{"formula": "layered hexagonal (held flat) AlN with Si on 6.25% of the cation sites and compensating vacancies on 2.08% of the cation sites", "case": "clamped to the wurtzite phase's (0001) plane at -3% biaxial strain, one quasi-random Al44Si3N48 cell", "xc": "LDA", "remark": "not checked against measurements", "a-axis lattice parameter [Å]": 2.988, "cell length c [Å]": 4.590}
{"formula": "AlN with dual cation substitution by Sr (4.17%) and Zr (4.17%) in the layered-hexagonal (h-BN-type) phase, layers held planar", "case": "zero external stress, random alloy modelled by one Al44Sr2Zr2N48 SQS", "xc": "r2SCAN", "remark": "not checked against measurements", "a-axis lattice parameter [Å]": 3.350, "cell length c [Å]": 4.254}